{"compound": "WMoS3Se", "space_group": "No. 156", "system": "ε_biax = -3% in the (0001) plane", "method": "PBE+D3(BJ)", "remark": "without LO-TO splitting", "highest Γ-point phonon frequency [cm-1]": 474}
{"compound": "Pb3HfTi2O9", "space_group": "No. 99", "method": "r2SCAN", "remark": "doubtful: it relaxed to a cell whose proportions differ from the given one's by over 8%", "volume [Å^3/atom]": 13.3}
{"compound": "CdBiS2Cl", "system": "2D sheet", "method": "PBE", "VBM depth below vacuum [eV]": 5.90}
{"compound": "Ba3Ca3InBiO2", "space_group": "No. 115", "method": "SevenNet-0 (machine-learned potential)", "formation energy from the elements [eV per atom]": -1.49}
{"compound": "AgSbSSe", "space_group": "No. 11", "method": "PBEsol", "average distance from the Sb site to its 6 nearest neighbors [Å]": 2.817}
{"compound": "L12 Pd3Fe", "space_group": "No. 221", "method": "WC", "DOS near E_F (about ±0.2 eV) [states/eV per atom]": 0.796, "average band velocity magnitude at E_F [10⁵ m/s]": 2.919, "spin polarization ratio near the Fermi energy [%]": -46.03, "largest on-site spin moment [μ_B]": 3.332, "expt.": "ordered moment 2.7 μB (Cu3Au type, for Fe)"}
{"compound": "PtIrGeSi", "space_group": "No. 6", "method": "WC", "DOS near E_F (about ±0.2 eV) [states/eV per atom]": 0.153}
{"compound": "Mg3CdZn2Se6", "space_group": "P3m1", "system": "+3.38% shear strain between [1-100] and [0001]", "method": "revPBE", "directionally averaged hole effective mass (harmonic mean) [m_e]": 0.474}